Simulation summary

| formula | symmetry | system | functional | calculated lowest direct bandgap [eV] |
|---|---|---|---|---|
| AuAgCs2Cl2Br4 (100) surface | I4/mmm, #139 | film 3.8 angstroms in thickness | HSE06 | 2.221 |
| ordered Ga0.2Al0.8N (001) surface | Immm, #71 | film 21.7 angstroms in thickness | HSE06 | 2.376 |
| InAsF6 (11-20) surface | R-3, #148 | film 3.8 angstroms in thickness | HSE06 | 5.702 |
| PbB2Se4 | I422 | - | HSE06 | 2.666 |